Computed values

When a shorted HfO2-based FeCAP (Pca21 phase, (001) orientation) with NiSi2(001) electrodes terminated by silicon (8 cation planes thick, fluorite-type NiSi2 strained to fit the film, abrupt single-domain model, polarization counted from cubic fluorite) is calculated with LDA on r2SCAN+rVV10 geometries (remark: not checked against measurements; the electrode is strained by up to 6.7%; an electrode reconstructed), the out-of-plane electric field in the film (negative when opposite to the polarization) is -0.4 MV/cm.

When a shorted metal-ferroelectric-metal structure of Pca2_1 Hf0.5Zr0.5O2(001) with W(110) as top and bottom electrodes (8 cation planes thick, ordered alloy, bcc W strained to fit the film, abrupt single-domain model, polarization counted from cubic fluorite, with Nb in place of all the outermost cations and 1/2 O added for each outermost cation at its top interface, polarized toward the top interface) is calculated with TASK on r2SCAN+rVV10 geometries (remark: not checked against measurements), the out-of-plane electric field in the film (negative when opposite to the polarization) is 0.8 MV/cm.

We ran LDA on r2SCAN+rVV10 geometries on tetragonal (P4mm) PbTiO3(001) sandwiched between short-circuited Ir(001) electrodes (16 cation planes thick, ending in TiO2 below and PbO above, fcc Ir strained to fit the film, abrupt single-domain model, polarized toward the top interface) (remark: not checked against measurements) and found that its out-of-plane electric field in the film (negative when opposite to the polarization) is 0.8 MV/cm.

We ran LDA on r2SCAN+rVV10 geometries on a shorted metal-ferroelectric-metal structure of Pca2_1 ZrO2(111) with Ru(0001) as top and bottom electrodes (6 cation planes thick, hcp Ru strained to fit the film, abrupt single-domain model, polarization counted from cubic fluorite, with 1/2 H added for each outermost cation at its top interface, polarized toward the top interface) (remark: not checked against measurements) and found that its out-of-plane electric field in the film (negative when opposite to the polarization) is 0.5 MV/cm.

We ran r2SCAN+rVV10 on (0001)-oriented wurtzite Al0.67Sc0.33N between shorted (110)-oriented molybdenum electrodes (8 cation planes thick, ordered alloy with zigzag chains of the rarer cation, bcc Mo strained to fit the film, single domain, with Ti in place of the metal of the electrode's first plane at its top interface, polarized toward the top interface) (remark: not checked against measurements; an interface reacted) and found that its out-of-plane electric field in the film (negative when opposite to the polarization) is -1.1 MV/cm.

We ran LDA on r2SCAN+rVV10 geometries on a shorted HfO2 FeCAP (Pca21 phase, (001) orientation) with IrAl(110) on both sides (8 cation planes thick, CsCl-type IrAl strained to fit the film, abrupt single-domain model, polarization counted from cubic fluorite) (remark: not checked against measurements; sensitive to the k-mesh) and found that its out-of-plane electric field in the film (negative when opposite to the polarization) is 1.5 MV/cm.

When a shorted metal-ferroelectric-metal structure of Pca2_1 Hf0.5Zr0.5O2(001) with Mo(110) as top and bottom electrodes (8 cation planes thick, ordered alloy, bcc Mo strained to fit the film, abrupt single-domain model, polarization counted from cubic fluorite, with Ti in place of the metal of the electrode's first plane at its top interface, polarized toward the top interface) is calculated with PBEsol on r2SCAN+rVV10 geometries (remark: not checked against measurements; a band edge is near the Fermi level in r2SCAN+rVV10, so carriers may spill into the film), the out-of-plane electric field in the film (negative when opposite to the polarization) is -5.5 MV/cm.

We ran RPBE on r2SCAN+rVV10 geometries on (0001)-oriented wurtzite Al0.67Sc0.33N between shorted (111)-oriented platinum electrodes (8 cation planes thick, ordered alloy with zigzag chains of the rarer cation, fcc Pt strained to fit the film, abrupt single-domain model, with 1 N removed and 1 O added for each outermost cation at its top interface, polarized away from the top interface) (remark: not checked against measurements) and found that its out-of-plane electric field in the film (negative when opposite to the polarization) is 2.0 MV/cm.

When (0001)-oriented wurtzite AlN between shorted (001)-oriented palladium electrodes (8 cation planes thick, fcc Pd strained to fit the film, abrupt single-domain model) is calculated with LDA on r2SCAN+rVV10 geometries (remark: not checked against measurements), the out-of-plane electric field in the film (negative when opposite to the polarization) is -2.6 MV/cm.

When a shorted capacitor of polar (Pca21) Hf0.5Zr0.5O2 (001) between Ta-ended TaN(111) electrodes (8 cation planes thick, ordered alloy, rock-salt TaN strained to fit the film, abrupt single-domain model, polarization counted from cubic fluorite, with 1 O added for each outermost cation at its top interface, polarized toward the top interface) is calculated with r2SCAN+rVV10 (remark: not checked against measurements; an electrode reconstructed), the out-of-plane electric field in the film (negative when opposite to the polarization) is -1.8 MV/cm.

We ran TASK on r2SCAN+rVV10 geometries on a shorted metal-ferroelectric-metal structure of Pca2_1 Hf0.5Zr0.5O2(111) with Ru(0001) as top and bottom electrodes (6 cation planes thick, ordered alloy, hcp Ru strained to fit the film, abrupt single-domain model, polarization counted from cubic fluorite, with Nb in place of the metal of the electrode's first plane at its top interface, polarized toward the top interface) (remark: not checked against measurements; the film became distorted at an interface) and found that its out-of-plane electric field in the film (negative when opposite to the polarization) is -4.3 MV/cm.

We ran LDA on r2SCAN+rVV10 geometries on a short-circuited SrIrO3(001)/wurtzite GaN(0001)/SrIrO3(001) capacitor with IrO2-terminated electrodes (8 cation planes thick, cubic perovskite SrIrO3 strained to fit the film, single domain) (remark: not checked against measurements; an electrode reconstructed; an interface reacted; sensitive to spin) and found that its out-of-plane electric field in the film (negative when opposite to the polarization) is -1.0 MV/cm.

We ran r2SCAN+rVV10 on a shorted capacitor of polar (Pca21) Hf0.5Zr0.5O2 (111) between Pt(111) electrodes (6 cation planes thick, ordered alloy, fcc Pt strained to fit the film, abrupt single-domain model, polarization counted from cubic fluorite, with Nb in place of all the outermost cations and 1/2 O added for each outermost cation at its top interface, polarized toward the top interface) (remark: not checked against measurements; an electrode reconstructed; rough, as the potential in the film isn't linear; the film became distorted at an interface) and found that its out-of-plane electric field in the film (negative when opposite to the polarization) is -3.6 MV/cm.

We ran r2SCAN+rVV10 on a short-circuited SrVO3(001)/wurtzite GaN(0001)/SrVO3(001) capacitor with SrO-terminated electrodes (8 cation planes thick, cubic perovskite SrVO3 strained to fit the film, abrupt single-domain model) (remark: not checked against measurements; an electrode reconstructed; sensitive to spin; carriers spilled into the film in r2SCAN+rVV10, so barriers and fields reflect a pinned band edge, not the interface) and found that its out-of-plane electric field in the film (negative when opposite to the polarization) is -16.6 MV/cm.

When (001)-oriented polar orthorhombic Hf0.5Zr0.5O2 (space group Pca2_1) between short-circuited titanium-terminated TiN(111) electrodes (8 cation planes thick, ordered alloy, rock-salt TiN strained to fit the film, abrupt single-domain model, polarization counted from cubic fluorite, with 1/2 N added for each outermost cation at its top interface, polarized away from the top interface) is calculated with r2SCAN+rVV10 (remark: not checked against measurements; the film became distorted at an interface), the out-of-plane electric field in the film (negative when opposite to the polarization) is -4.7 MV/cm.

When a shorted capacitor of polar (Pca21) Hf0.5Zr0.5O2 (001) between RuAl(110) electrodes (8 cation planes thick, ordered alloy, CsCl-type RuAl strained to fit the film, abrupt single-domain model, polarization counted from cubic fluorite, with 1/2 H added for each outermost cation at its top interface, polarized away from the top interface) is calculated with RPBE on r2SCAN+rVV10 geometries (remark: not checked against measurements), the out-of-plane electric field in the film (negative when opposite to the polarization) is 1.2 MV/cm.

When a shorted HfO2 FeCAP (Pca21 phase, (001) orientation) with CoAl(110) on both sides (8 cation planes thick, CsCl-type CoAl strained to fit the film, abrupt single-domain model, polarization counted from cubic fluorite) is calculated with LDA on r2SCAN+rVV10 geometries (remark: not checked against measurements; the electrode is strained by up to 7.3%), the out-of-plane electric field in the film (negative when opposite to the polarization) is 6.8 MV/cm.

When a short-circuited TiN(111)/Al0.67Sc0.33N(0001)/TiN(111) capacitor with a wurtzite film and Ti-terminated electrodes (8 cation planes thick, ordered alloy with zigzag chains of the rarer cation, rock-salt TiN strained to fit the film, single domain, with Ga in place of all the outermost cations at its top interface, polarized toward the top interface) is calculated with RPBE on r2SCAN+rVV10 geometries (remark: not checked against measurements; the electrode is strained by up to 5.6%; an interface reacted), the out-of-plane electric field in the film (negative when opposite to the polarization) is 0.5 MV/cm.

When a Pca2_1 Hf0.5Zr0.5O2(001) ferroelectric capacitor with Ir(001) electrodes under short-circuit boundary conditions (8 cation planes thick, ordered alloy, fcc Ir strained to fit the film, abrupt single-domain model, polarization counted from cubic fluorite) is calculated with self-consistent HSE06 on r2SCAN+rVV10 geometries (remark: not checked against measurements; the electrode is strained by up to 7.4%; an electrode reconstructed; a hybrid is unreliable in the metal), the out-of-plane electric field in the film (negative when opposite to the polarization) is 4.9 MV/cm.

When a Pca2_1 Hf0.5Zr0.5O2(111) ferroelectric capacitor with Rh(111) electrodes under short-circuit boundary conditions (6 cation planes thick, ordered alloy, fcc Rh strained to fit the film, abrupt single-domain model, polarization counted from cubic fluorite, with 1 O added for each outermost cation at its top interface, polarized away from the top interface) is calculated with PBEsol on r2SCAN+rVV10 geometries (remark: not checked against measurements), the out-of-plane electric field in the film (negative when opposite to the polarization) is -3.6 MV/cm.

When a shorted capacitor of wurtzite Al0.67Sc0.33N (0001) between Au(001) electrodes (8 cation planes thick, ordered alloy with zigzag chains of the rarer cation, fcc Au strained to fit the film, abrupt single-domain model) is calculated with RPBE on r2SCAN+rVV10 geometries (remark: not checked against measurements), the out-of-plane electric field in the film (negative when opposite to the polarization) is -3.4 MV/cm.

We ran RPBE on r2SCAN+rVV10 geometries on a (001)-oriented ferroelectric PbZr0.5Ti0.5O3 film (P4mm) sandwiched between short-circuited VN(001) electrodes (17 cation planes thick, ending in (Zr,Ti)O2, ordered alloy, rock-salt VN strained to fit the film, abrupt single-domain model) (remark: not checked against measurements; sensitive to spin; carriers spilled into the film in r2SCAN+rVV10, so barriers and fields reflect a pinned band edge, not the interface) and found that its out-of-plane electric field in the film (negative when opposite to the polarization) is -2.1 MV/cm.

When (001)-oriented polar orthorhombic Hf0.5Zr0.5O2 (space group Pca2_1) between short-circuited oxygen-terminated RuO2(100) electrodes (8 cation planes thick, ordered alloy, rutile RuO2 strained to fit the film, abrupt single-domain model, polarization counted from cubic fluorite, with 1/2 N added for each outermost cation at its top interface, polarized away from the top interface) is calculated with r2SCAN+rVV10 (remark: not checked against measurements; sensitive to spin), the out-of-plane electric field in the film (negative when opposite to the polarization) is -7.5 MV/cm.

When a shorted Hf0.5Zr0.5O2-based FeCAP (Pca21 phase, (001) orientation) with CoSi2(001) electrodes terminated by silicon (8 cation planes thick, ordered alloy, fluorite-type CoSi2 strained to fit the film, abrupt single-domain model, polarization counted from cubic fluorite, with 1/2 O removed and 1/2 N added for each outermost cation at its top interface, polarized away from the top interface) is calculated with PBEsol on r2SCAN+rVV10 geometries (remark: not checked against measurements; the electrode is strained by up to 5.1%), the out-of-plane electric field in the film (negative when opposite to the polarization) is 0.1 MV/cm.

When tetragonal (P4mm) KNbO3(001) sandwiched between short-circuited Au(001) electrodes (16 cation planes thick, ending in NbO2 below and KO above, fcc Au strained to fit the film, abrupt single-domain model, polarized toward the top interface, reached by spontaneous reversal from the opposite polarity) is calculated with PBEsol on r2SCAN+rVV10 geometries (remark: not checked against measurements; sensitive to the k-mesh; a band edge is near the Fermi level in r2SCAN+rVV10, so carriers may spill into the film), the out-of-plane electric field in the film (negative when opposite to the polarization) is 3.8 MV/cm.

When a shorted capacitor of polar (Pca21) Hf0.5Zr0.5O2 (001) on Ti-ended TiN(111) and under RuAl(110) (8 cation planes thick, ordered alloy, rock-salt TiN and CsCl-type RuAl strained to fit the film, abrupt single-domain model, polarization counted from cubic fluorite, polarized away from the top interface) is calculated with LDA on r2SCAN+rVV10 geometries (remark: not checked against measurements; the film became distorted at an interface), the out-of-plane electric field in the film (negative when opposite to the polarization) is -5.6 MV/cm.

We ran LDA on r2SCAN+rVV10 geometries on (001)-oriented polar orthorhombic HfO2 (space group Pca2_1) between short-circuited titanium-terminated TiN(111) electrodes (8 cation planes thick, rock-salt TiN strained to fit the film, abrupt single-domain model, polarization counted from cubic fluorite, with 1/2 F added for each outermost cation at its top interface, polarized away from the top interface) (remark: not checked against measurements) and found that its out-of-plane electric field in the film (negative when opposite to the polarization) is -0.2 MV/cm.

We ran LDA on r2SCAN+rVV10 geometries on (0001)-oriented wurtzite AlN between shorted (111)-oriented platinum electrodes (8 cation planes thick, fcc Pt strained to fit the film, abrupt single-domain model, with 2/3 N added for each outermost cation at its top interface, polarized toward the top interface) (remark: not checked against measurements; an electrode reconstructed) and found that its out-of-plane electric field in the film (negative when opposite to the polarization) is -1.3 MV/cm.

When a Pca2_1 HfO2(111) ferroelectric capacitor with Ag(111) electrodes under short-circuit boundary conditions (6 cation planes thick, fcc Ag strained to fit the film, abrupt single-domain model, polarization counted from cubic fluorite) is calculated with RPBE on r2SCAN+rVV10 geometries (remark: not checked against measurements; the electrode is strained by up to 7.0%; an electrode reconstructed), the out-of-plane electric field in the film (negative when opposite to the polarization) is -3.9 MV/cm.

When a shorted capacitor of tetragonal (P4mm) PbZr0.5Ti0.5O3 (001) between Pd(001) electrodes (17 cation planes thick, ending in (Zr,Ti)O2, ordered alloy, fcc Pd strained to fit the film, abrupt single-domain model) is calculated with PBEsol on r2SCAN+rVV10 geometries (remark: not checked against measurements; sensitive to spin), the out-of-plane electric field in the film (negative when opposite to the polarization) is -3.2 MV/cm.